Computed values

a single W adatom on Ta(110) with Ga in a quarter of its top layer by r2SCAN+rVV10 (remark: the added element's arrangement is assumed) → shortest interatomic distance to Ta at the equilibrium adsorption site (lowest in energy) 2.48 Å, height above the topmost atom of the clean surface at the most stable adsorption site 1.38 Å, Bader charge in the most favourable adsorption site -0.59 e, unsigned Hirshfeld spin moment of the adatom in its ground-state adsorption site 0.00 Bohr magnetons
PH3 adsorbed on Al-terminated Ni2Al3(10-11) by rev-vdW-DF2 (remark: this method missed its lab check on binding energies) → ΔG of adsorption at 200 °C and a pressure of 10 Pa, harmonic adsorbate model 0.37 eV, ΔG of adsorption at 300 °C and a pressure of 10 Pa, harmonic adsorbate model 0.59 eV, ΔG of adsorption at 400 °C and a pressure of 10 Pa, harmonic adsorbate model 0.80 eV